Computed values

TiTaC₂ (No. 123); revPBE; elastic stiffness coefficient c13: 115.0 GPa; elastic stiffness coefficient c33: 627.9 GPa; elastic stiffness coefficient c44: 194.6 GPa; Hill-averaged Poisson ratio: 0.199; longitudinal sound velocity v_l (polycrystalline): 7.701 km/s; polycrystalline transverse sound velocity: 4.721 km/s
Pb₂ZrTaO₆ (No. 225); DFT (PBEsol); average volume per atom: 13.7 Å³ per atom